Computed values

LaRuIrAsP [Imm2] by HSE (remark: doubtful: it includes the strain energy of another functional's geometry) => energy relative to the C2221 order -5.099 meV/atom
Ga$_{2}$AlN$_{3}$ [C222] by HSE => energy relative to the C2221 order 0.783 meV/atom